{"formula": "hexagonal Mo2CSi", "sg": "P63/mmc", "xc": "r²SCAN", "lowest optical phonon at the zone centre (negative if imaginary) [cm⁻¹]": 83.66}